Simulation summary

Ge1 Ni2 Zn1 (space group Fm-3m) by r²SCAN → ΔEf -0.21 eV atom⁻¹
Mn2Pd7I (space group I4/mmm) by r²SCAN → ΔEf -0.32 eV atom⁻¹
Ba2 Cl2 K1 P1 (space group P63/mmc) by r²SCAN → ΔEf -2.04 eV atom⁻¹
Ca1 Ge1 Ti1 (space group P4/nmm) by r²SCAN → ΔEf -0.63 eV atom⁻¹
Be2 S2 Se1 Zn1 (space group Cmc21) by r2SCAN+rVV10 → ΔEf -1.05 eV atom⁻¹
Ca4 Hf3 N10 Ta2 (space group C2/m) by r²SCAN → ΔEf -1.63 eV atom⁻¹
C3 Lu2 Sc1 Y1 (space group P2221) by r2SCAN+rVV10 → ΔEf -0.52 eV atom⁻¹
Co1 Li2 N1 (space group C2/m) by r²SCAN → ΔEf -0.34 eV atom⁻¹
C5 Y4 (space group Pbam) by r²SCAN → ΔEf -0.47 eV atom⁻¹
Cs2 F12 Mo1 Te1 (space group P1) by r2SCAN+rVV10 → ΔEf -2.75 eV atom⁻¹
Al2 Cu7 O10 (space group P-1) by r2SCAN+U+rVV10 → ΔEf -1.45 eV atom⁻¹
In1 Te2 Y1 (space group R-3m) by r2SCANh → ΔEf -1.20 eV atom⁻¹